Relaxed structures from a DFT study of these cases:
- the reaction Ti(CF3COO)3* + CF3COOH(g) → Ti(CF3COO)4* + H* (on O) at a top Ti atom (originally bonded to 5 O) on bare anatase TiO2(101)
- the reaction Ti(CF3COO)4* + 4 H* (on O) → Ti vacancy holding 4 H + Ti(CF3COO)4(g) at a top Ti atom (originally bonded to 5 O) on bare anatase TiO2(101)
- the reaction Ti* + 4 CF3COOH(g) → Ti vacancy holding 4 H + Ti(CF3COO)4(g) at a top Ti atom (originally bonded to 5 O) on bare anatase TiO2(101)
- the etch reaction TiO2(s) + 4 CF3COOH(g) → Ti(CF3COO)4(g) + 2 H2O(g) of bulk TiO2 (I41/amd)
- a top Ti atom (originally bonded to 5 O) carrying 3 CF3COO (the surface has 3 H on its O atoms) on bare anatase TiO2(101)
- a top Ti atom (originally bonded to 5 O) carrying 4 CF3COO (the surface has 4 H on its O atoms) on bare anatase TiO2(101)

They can include metastable forms and reference structures, such as a clean host or a free molecule. Learned potentials proposed many of the starting structures, and made any amorphous part.

A slab (C8F12H4O136Ti64), relaxed in r2SCAN+rVV10 with the first 48 atoms held:
224
Lattice="12.7285 0 0 -3.7716 12.1569 0 0 0 32.5" pbc="T T F"
O 11.499 0.903 6
O 6.255 2.423 6
O 1.01 3.942 6
O 8.494 5.462 6
O 3.249 6.982 6
O -1.995 8.501 6
O 5.488 10.021 6
O 0.244 11.54 6
O 8.688 0.63 6.66
O 3.443 2.15 6.66
O 10.927 3.67 6.66
O 5.682 5.189 6.66
O 0.438 6.709 6.66
O 7.922 8.229 6.66
O 2.677 9.748 6.66
O -2.568 11.268 6.66
Ti 2.732 0.33 6.878
Ti 10.216 1.849 6.878
Ti 4.971 3.369 6.878
Ti -0.273 4.889 6.878
Ti 7.211 6.408 6.878
Ti 1.966 7.928 6.878
Ti 9.45 9.448 6.878
Ti 4.205 10.967 6.878
Ti 12.449 0.203 7.408
O 1.151 1.494 7.402
Ti 7.205 1.722 7.408
O 8.635 3.014 7.402
Ti 1.96 3.242 7.408
O 3.39 4.533 7.402
Ti 9.444 4.762 7.408
O -1.854 6.053 7.402
Ti 4.199 6.281 7.408
O 5.63 7.573 7.402
Ti -1.045 7.801 7.408
O 0.385 9.092 7.402
Ti 6.439 9.32 7.408
O 7.869 10.612 7.402
Ti 1.194 10.84 7.408
O 2.624 12.132 7.402
O 10.98 1.286 8.378
O 5.735 2.806 8.378
O 0.491 4.326 8.378
O 7.974 5.845 8.378
O 2.73 7.365 8.378
O -2.515 8.884 8.378
O 4.969 10.404 8.378
O -0.276 11.924 8.378
O 9.787 4.509 9.442
O 7.548 1.467 9.454
O 2.305 2.985 9.463
O 4.537 6.029 9.451
O -0.699 7.55 9.454
O 6.78 9.074 9.45
O 1.538 10.587 9.463
O -3.702 12.108 9.462
Ti 11.4 0.979 10.321
Ti 6.138 2.494 10.315
Ti 0.908 4.015 10.321
Ti 8.377 5.549 10.317
Ti 3.121 7.072 10.309
Ti -2.097 8.592 10.315
Ti 5.364 10.117 10.308
Ti 0.139 11.618 10.297
O 4.695 1.223 10.383
O -0.543 2.743 10.38
O 6.932 4.265 10.375
O 1.694 5.783 10.384
O 9.175 7.309 10.375
O 3.93 8.825 10.386
O -1.311 10.347 10.384
O 6.173 11.862 10.383
O 2.373 0.594 10.946
O 9.857 2.113 10.93
O 4.611 3.629 10.937
O -0.632 5.153 10.929
O 6.852 6.672 10.927
O 1.608 8.19 10.935
O 9.094 9.715 10.936
O 3.848 11.231 10.934
Ti 8.44 0.826 11.01
Ti 3.185 2.331 11.029
Ti 10.671 3.858 10.977
Ti 5.43 5.367 10.98
Ti 0.178 6.888 11.011
Ti 7.677 8.417 10.979
Ti 2.435 9.926 11.046
Ti -2.817 11.46 11.028
O 6.987 1.876 11.844
O 9.232 4.918 11.831
O 3.98 6.449 11.847
O -1.255 7.964 11.843
O 6.213 9.48 11.846
O 0.968 11.008 11.846
O 12.235 0.358 11.855
O 1.749 3.402 11.856
O 11.001 3.615 12.942
O 5.743 5.137 12.944
O 7.99 8.186 12.941
O 8.756 0.565 12.971
O 3.517 2.093 12.997
O 0.519 6.662 12.971
O 2.735 9.706 12.989
O -2.492 11.215 12.996
Ti 1.298 10.765 13.745
Ti 12.587 0.106 13.82
Ti 7.312 1.613 13.797
Ti 2.094 3.14 13.821
O 8.128 3.379 13.843
Ti 9.567 4.672 13.794
Ti 4.276 6.216 13.754
O 10.376 6.428 13.842
Ti -0.908 7.733 13.797
Ti 6.524 9.267 13.753
O 5.873 0.353 13.878
O 0.655 1.86 13.883
O 2.888 4.908 13.888
O 5.109 7.955 13.896
O -0.132 9.481 13.875
O 7.362 10.98 13.887
O 11.052 1.238 14.408
O 5.81 2.752 14.438
O 0.557 4.27 14.411
Ti 6.628 4.484 14.437
O 8.052 5.787 14.384
Ti 8.877 7.535 14.433
O -2.441 8.829 14.437
Ti -0.877 2.988 14.467
Ti 1.353 6.007 14.543
O 2.803 7.302 14.471
O 5.051 10.352 14.472
O -0.212 11.878 14.481
Ti 5.858 12.121 14.541
Ti 4.369 1.46 14.585
Ti 3.629 9.046 14.633
Ti -1.632 10.589 14.583
O 8.18 1.003 15.342
O 10.432 4.034 15.329
O 5.203 5.559 15.323
O -0.067 7.088 15.343
O 7.425 8.574 15.318
O 2.118 10.158 15.343
O 2.938 2.531 15.383
O -3.08 11.638 15.381
O -0.506 2.709 16.425
O 7.015 4.253 16.406
O 9.21 7.231 16.401
O 4.754 1.239 16.511
O 1.663 5.704 16.472
O 3.863 8.873 16.506
O -1.308 10.286 16.509
O 6.242 11.916 16.473
Ti 5.464 5.434 17.202
Ti 7.618 8.355 17.196
Ti 2.442 9.922 17.191
O -1.202 5.55 17.348
Ti 8.472 0.73 17.357
O 1.839 0.985 17.447
Ti 3.296 2.298 17.41
O 9.308 2.541 17.352
Ti 10.779 3.778 17.386
Ti 0.281 6.884 17.358
O 6.584 6.87 17.416
H 3.865 7.411 17.357
O 1.061 8.599 17.367
H 5.259 9.306 17.353
O 8.527 10.105 17.444
Ti -2.761 11.356 17.407
O 3.294 11.636 17.357
O 4.073 4.053 17.456
O 3.949 6.499 17.737
O 6.155 9.495 17.734
Ti 10.034 6.66 17.846
Ti 0.278 2.134 17.918
Ti 7.804 3.638 17.852
O 0.935 11.032 17.991
Ti 5.489 0.628 18.109
O 7.035 1.9 18.082
O 1.752 3.382 18.144
Ti 2.452 5.164 18.055
O -1.266 7.911 18.077
Ti -0.508 9.765 18.106
Ti 6.983 11.321 18.054
O 12.253 0.356 18.154
O 9.252 4.905 18.177
O 9.355 0.073 18.824
O 11.697 3.103 18.792
O 1.168 6.235 18.824
O 4.204 1.653 18.874
O 6.355 4.524 18.863
O 8.766 7.803 18.859
O -1.875 10.677 18.871
O 3.2 9.384 19.001
H 5.737 3.945 19.334
H 9.176 8.583 19.264
O 6.235 0.058 20.019
O 3.361 5.035 19.982
O 0.237 9.222 20.025
O 7.381 10.423 19.966
Ti 3.648 9.058 20.564
O 3.904 7.102 20.664
O 5.599 9.252 20.676
C 6.804 9.617 20.703
C 3.826 5.856 20.784
F -1.212 7.175 20.944
C 0.736 8.557 20.924
C 3.272 11.988 20.912
F 7.596 2.154 20.953
O 1.91 8.665 21.401
O 3.605 10.853 21.378
F 8.954 9.108 21.608
C 7.712 1.019 21.652
C -0.129 7.498 21.657
F 5.313 4.308 21.787
C 7.646 8.957 21.826
F 9.002 0.787 21.875
F 0.571 6.39 21.896
F 7.376 7.655 21.914
C 4.395 5.24 22.089
F 7.1 1.194 22.832
F 3.411 4.654 22.774
F -0.537 8.005 22.829
F 4.966 6.158 22.864
F 7.342 9.534 22.997
